{"compound": "ScTi2N3", "space_group": "P-3m1", "system": "(01-14) surface", "method": "r2SCAN meta-GGA", "r2SCAN molecular adsorption energy of H2 [eV]": -0.10}
{"compound": "B1 HfN(100) surface", "method": "r2SCAN meta-GGA", "r2SCAN molecular adsorption energy of H2 [eV]": -0.14}
{"compound": "Zr2AlGe", "space_group": "P21/m", "system": "(012) surface", "method": "r2SCAN meta-GGA", "r2SCAN molecular adsorption energy of H2 [eV]": -0.40}
{"compound": "Rh4YGe2(410) surface", "space_group": "Pnma", "method": "r2SCAN meta-GGA", "r2SCAN molecular adsorption energy of H2 [eV]": -0.47}
{"compound": "Sc7Mg5", "space_group": "Cm", "system": "(20-1) surface", "method": "r2SCAN meta-GGA", "r2SCAN molecular adsorption energy of H2 [eV]": -0.24}
{"compound": "BiPr3O6(0001) surface", "space_group": "R-3", "method": "r2SCAN meta-GGA", "r2SCAN molecular adsorption energy of H2 [eV]": -0.12}
{"compound": "K2MnO4", "space_group": "Pnma", "system": "(001) surface", "method": "r2SCAN meta-GGA", "r2SCAN molecular adsorption energy of H2 [eV]": -0.06}
{"compound": "CdMg2Te3(010) surface", "space_group": "Cc", "method": "r2SCAN meta-GGA", "r2SCAN molecular adsorption energy of H2 [eV]": -0.09}